Calculated properties

Compound & Space group & System & Functional & Remark & Result \\
\hline
Ga$_2$Sr$_5$ & C2/c, No. 15 & - & optB88-vdW & doubtful: it includes the strain energy of another functional's geometry & formation energy per atom -0.28 eV/atom \\
Ni$_3$Si$_4$ (010) & C2/m, No. 12 & 3.6 Å slab & LDA & - & calculated bandgap energy 0.00 eV \\
CoRu$_7$ & P$\bar{6}$m2, No. 187 & - & LDA & - & magnetic moment 0.13 μB per atom \\
Ge$_7$Si & Pm, No. 6 & neutral Ge self-interstitial ($\mathrm{Ge_{i}}$), supercell of 64 atoms, under germanium-rich conditions & HSE06 & doubtful: it includes the strain energy of another functional's geometry & E$_f$ 3.94 eV \\
CuSrZn$_3$ & Cmcm, No. 63 & - & PET-OMat-S (machine-learned potential) & - & Hill shear modulus 12.20 GPa; E$_{VRH}$ 33.80 GPa; VRH Poisson's ratio 0.386; isotropic aggregate V$_P$ 3.381 km s⁻¹; polycrystalline shear wave velocity 1.458 km s⁻¹; Debye temperature from elastic wave velocities 180.4 K \\
AlAs$_8$In$_7$ & R3m, No. 160 & - & HSE06 & - & calculated largest energy gap near the Fermi level 0.565 eV; calculated E$_{gap}$ (HOMO-LUMO) 0.565 eV \\
CdClO$_2$Sb (010) & P2$_1$/m, No. 11 & 6.0 Å slab & r²SCAN & - & electron affinity (EA) 3.11 eV \\
Ag$_4$Br$_8$CdHg & Amm2, No. 38 & - & HSE06 & - & alloy formation enthalpy from the I$\bar{4}$2m parent compounds Ag$_2$HgBr$_4$ and Ag$_2$CdBr$_4$ 0.032 meV atom⁻¹ \\
δ-NbNi$_3$ & - & - & r²SCAN & - & DOS near E$_F$ (about ±0.2 eV) 0.627 states/eV per atom \\
Ti3Ga2N & P4132 & - & SOGGA & - & calculated bandgap energy 0.00 eV \\
AlLaO$_6$Ru$_2$ & Pmn2$_1$, No. 31 & substitutional Hf on the La site (HfLa), substituted fraction x = 1/4 & N12 & - & DOS near E$_F$ (about ±0.4 eV) 0.616 states/eV per atom \\
MnO$_6$PbTe & P312, No. 149 & substitutional F on the O site (FO), 5.56% F substitution & r²SCAN & not the ground state & net magnetic moment of the simulation cell (spin only) 10 μ_B; largest local magnetic moment (spin contribution) 3.418 μ_B \\